At the HISS level, interstitial-type O defect near the boundary of non-crystalline HfO2 on non-crystalline In2O3 (1.4 Å into the amorphous In2O3 from interface 1, bonded to 2 In + 1 O at charge +2, bonded to 4 In at charge -2) (remark: one site in one model; not converged with the cell's size; its depth differs with its charge; the same calculation in HSE06 missed its lab check) shows a Hubbard U of the defect level, U_eff, with q = 0 as the middle charge state of 1.47 eV. According to HISS, an interfacial Si vacancy (V_Si) at SiO2/Si(001), model 3 (4.9 Å into the Si from interface 1, at a site bonded to 4 Si) (remark: one site in one model; a nearby site is lower; a lower state of another sort isn't counted; a broken-symmetry spin state; the same calculation in HSE06 missed its lab check) has a Hubbard U of the defect level, U_eff, with q = +1 as the middle charge state of 0.41 eV, a Hubbard U of the defect level, U_eff, with q = 0 as the middle charge state of 0.77 eV and a Hubbard U of the defect level, U_eff, with q = -1 as the middle charge state of 0.17 eV. According to HISS, interstitial O in the near-interface region of the Al2O3/Al0.25Ga0.75N(0001) system (0.9 Å into the amorphous Al2O3 from interface 1, the Ga face, (0001), of Al0.25Ga0.75N against Al2O3, bonded to 3 Al at charge +1, bonded to 3 Al at charge -2) (remark: one site in one model; the defect moves or rebonds away from this site; the same calculation in HSE06 missed its lab check) has a Hubbard U of the defect level, U_eff, with q = -1 as the middle charge state of -0.89 eV. According to HSE06 hybrid DFT, nitrogen vacancy near the HfO2/GaN(0001) interface (1.5 Å into the GaN from interface 1, the Ga face, (0001), of GaN against HfO2, at a site bonded to 4 Ga) (remark: one site in one model; the defect moves or rebonds away from this site; includes a wider rearrangement of the stack; this method missed its lab check) has a Hubbard U of the defect level, U_eff, with q = +1 as the middle charge state of 3.25 eV and a Hubbard U of the defect level, U_eff, with q = 0 as the middle charge state of -2.07 eV. At the HSE06 hybrid DFT level, interstitial-type N defect near the boundary of non-crystalline Al2O3 on non-crystalline InGa3Zn2O8 (0.7 Å into the amorphous InGa3Zn2O8 from interface 2, bonded to 1 In + 2 O at charge +3, bonded to 1 Ga + 1 O + 2 Zn at charge -1) (remark: one site in one model; includes a wider rearrangement of the stack; not converged with the cell's size; this method missed its lab check) shows a Hubbard U of the defect level, U_eff, with q = +2 as the middle charge state of 0.48 eV. According to TASK, interstitial hydrogen near the GeO2/Ge(110) heterointerface (7.7 Å into the Ge from interface 1, bonded to 2 Ge at charge +1, bonded to 1 Ge at charge -1) (remark: one site in one model; its depth differs with its charge; the same calculation in HSE06 missed its lab check) has a Hubbard U of the defect level, U_eff, with q = 0 as the middle charge state of -0.50 eV. According to HISS, interstitial-type O defect near the boundary of non-crystalline HfO2 on non-crystalline Al2O3 (1.9 Å into the amorphous Al2O3 from interface 1, bonded to 1 Al + 2 Hf at charge +2, bonded to 2 Al + 1 Hf at charge -2) (remark: one site in one model; the defect moves or rebonds away from this site; not converged with the cell's size; its depth differs with its charge; the same calculation in HSE06 missed its lab check) has a Hubbard U of the defect level, U_eff, with q = -1 as the middle charge state of -1.30 eV. According to HISS, O_i in a-In-Ga-O (In:Ga = 1:5) (at a site where it rests at charge 0 as a peroxide ion, with O bonded to Ga at 1.97 Å, Ga at 2.01 Å, and O bonded to Ga at 1.92 Å, Ga at 2.02 Å) (remark: a learned potential made the glass; not checked against measurements, and a related check on crystals missed; a single hole may be bound too weakly; one site in one model; includes a lasting rearrangement of the glass; a lower form of another sort isn't counted) has an effective electron–electron correlation energy U of -2.20 eV. According to r2SCAN meta-GGA, substitutional P on an In site near the Al2O3/InP(001) interface with In-terminated InP (0.9 Å into the InP from interface 1, the upper cation-terminated (001) face of InP against Al2O3, at a site bonded to 2 O + 2 P) (remark: one site in one model; includes a wider rearrangement of the stack; not converged with the cell's size; a charge may be bound only by the small cell; the same calculation in HSE06 missed its lab check) has a Hubbard U of the defect level, U_eff, with q = 0 as the middle charge state of 0.89 eV. At the HISS level, the Ga_As substitutional defect near the Al2O3/In0.5Ga0.5As(001) interface (cation-terminated In0.5Ga0.5As face) (0.7 Å into the In0.5Ga0.5As from interface 2, the lower cation-terminated (001) face of In0.5Ga0.5As against Al2O3, at a site bonded to 2 Ga + 2 In) (remark: one site in one model; includes a wider rearrangement of the stack; not converged with the cell's size; its depth differs with its charge; the same calculation in HSE06 missed its lab check) shows a Hubbard U of the defect level, U_eff, with q = -1 as the middle charge state of -0.34 eV. At the HSE06 (relaxed in HSE06) level, O_i in a-In2O3 (at a site where it rests at charge 0 as a peroxide ion, with O bonded to In at 2.16 Å, In at 2.22 Å, and O bonded to In at 2.11 Å, In at 2.33 Å, In at 2.53 Å) (remark: a learned potential made the glass; not checked against measurements, and a related check on crystals missed; one site in one model) shows an effective electron–electron correlation energy U of -0.61 eV. At the HISS level, near-interface La_Si in the Si4O5N2/Si(001) system (1.5 Å into the amorphous Si4O5N2 from interface 2, at a site bonded to 1 N + 3 O) (remark: one site in one model; the same calculation in HSE06 missed its lab check) shows a Hubbard U of the defect level, U_eff, with q = 0 as the middle charge state of 0.97 eV. At the TASK level, Si-site Zn near the a-SiO2/a-InGaZnO4 interface (2.1 Å into the amorphous SiO2 from interface 2, at a site bonded to 4 O) (remark: one site in one model; includes a wider rearrangement of the stack; involves a charge at which the stack's own anions bond to each other; not converged with the cell's size; the same calculation in HSE06 missed its lab check) shows a Hubbard U of the defect level, U_eff, with q = 0 as the middle charge state of 1.84 eV and a Hubbard U of the defect level, U_eff, with q = -1 as the middle charge state of 0.08 eV. According to TASK, an O monovacancy close to the am-SiO2/beta-Ga2O3(010) heterointerface (4.3 Å into the amorphous SiO2 from interface 1, at a site bonded to 2 Si) (remark: one site in one model; a nearby site is lower; a lower state of another sort isn't counted; not converged with the cell's size; the same calculation in HSE06 missed its lab check) has a Hubbard U of the defect level, U_eff, with q = +1 as the middle charge state of -1.63 eV. According to TASK, interstitial H near the interfaces of the HfO2/SiO2 stack on Si(110) (1.8 Å into the amorphous SiO2 from interface 1, the upper (110) face of Si against SiO2, bonded to 1 O at charge +1, bonded to 1 Hf + 1 Si at charge -1) (remark: one site in one model; the H stays a proton, with its electrons on the stack's own atoms; its depth differs with its charge; the same calculation in HSE06 missed its lab check) has a Hubbard U of the defect level, U_eff, with q = 0 as the middle charge state of -1.23 eV. At the HISS level, O at an interstitial site in amorphous InGaZnO4 formed by cooling at 270 K/ps (at a site where it rests at charge 0 as a peroxide ion, with O bonded to Zn at 2.00 Å, In at 2.09 Å, and O bonded to In at 2.12 Å, Zn at 2.27 Å, Zn at 2.32 Å) (remark: a learned potential made the glass; not checked against measurements, and a related check on crystals missed; a single hole may be bound too weakly; one site in one model; includes a lasting rearrangement of the glass) shows an effective electron–electron correlation energy U of -0.25 eV.